Calculated properties

PBEsol on HSE06 geometries gives a Mg–O defect pair (Mg_Ga–O_P) in zincblende GaP [F-43m, cubic] (charge -1, spin 1/2, about Cs symmetry, nucleus: Mg with 1 O at 2.00 Å and 3 P at 2.53 to 2.54 Å, part of the defect, 3.41 Å from the atom with the most spin) (remark: the isotropic part lacks core polarization) a ²⁵Mg Fermi contact term a_iso of -2.92 MHz and an anisotropic ²⁵Mg hyperfine coupling constant b (A∥ = a + 2b) of -0.42 MHz.